Simulation summary

When the etch step Cl2(g) → Cl (held as an anion, near the surface but with no covalent bond to it) + Cl (on the site's own Si and its neighbour Si), with the surface's Si-Si parted (the first reaction of Cl2 near the Si-Ge back bond of (*Ge)(*Si)(*SiCl)SiCl; Ge in place of one of the site's Si neighbours) on Si(100)-(2×1), with one Cl on each dimer atom (1.18 nm² cell) is calculated with rev-vdW-DF2//r2SCAN+rVV10 (remark: r2SCAN+rVV10 missed its lab check on barriers; another bond may react more easily), the E$_a$ (from the adsorbed state) is 0.52 eV, the TS energy relative to isolated reactants is 0.34 eV, the reverse barrier is 0.56 eV and the overall barrier height (largest energy of any state relative to any preceding state) is 0.52 eV. When an O atom (bonded to 2 Ga and 1 Zn; 2.85 Å from the defect) at an O vacancy holding one H (charge -1; as H on metal; the missing O was bonded to 3 Ga; nearest metals Ga at 1.7 Å, Ga at 1.8 Å, Ga at 2.2 Å, Zn at 2.9 Å and Ga at 3.1 Å) in amorphous oxide of Ga and Zn in the atomic ratio 2:1 is calculated with DFT-r2SCAN (remark: not checked against measurements; a learned potential made the glass; metals trap two of the electrons; without the cell's charged background, about 0.2 eV higher per unit of positive charge; with the core hole its sign may differ), the O 1s binding energy shift in the initial-state approximation, relative to the O mean in the pristine film is -0.24 eV and the initial-state O 1s core-level shift (CLS) from the same atom's binding energy in the pristine structure is 0.01 eV. We ran LAK on r2SCAN geometries on an O atom (bonded to 1 Ga and 3 Zn; 2.68 Å from the defect) at interstitial H (charge +1; as a hydroxyl; nearest metals Zn at 2.3 Å, Zn at 2.4 Å, Zn at 2.5 Å, Ga at 2.8 Å and Zn at 2.8 Å) in amorphous 1:3:6 indium-gallium-zinc oxide (remark: such values missed their lab check; a learned potential made the glass) and found that its ¹⁷O quadrupole coupling constant (C_Q) is 1.98 MHz. When an adlayer of atomic Si on Ir(100) (1.19 nm² cell) is calculated with rev-vdW-DF2, the E$_{form}$ per adsorbate (mean, 0.8 nm⁻², reference states SiH$_4$(g), H$_2$(g)) is -2.47 eV, the E$_{form}$ per adsorbate (mean, 2.5 nm⁻², reference states SiH$_4$(g), H$_2$(g)) is -2.50 eV, the E$_{form}$ per adsorbate (mean, 5.0 nm⁻², reference states SiH$_4$(g), H$_2$(g)) is -2.39 eV, the E$_{form}$ per adsorbate (mean, 6.7 nm⁻², reference states SiH$_4$(g), H$_2$(g)) is -2.33 eV, the E$_{form}$ per adsorbate (mean, 10.1 nm⁻², reference states SiH$_4$(g), H$_2$(g)) is -1.66 eV and the E$_{form}$ per adsorbate (mean, 16.8 nm⁻², reference states SiH$_4$(g), H$_2$(g)) is -1.08 eV.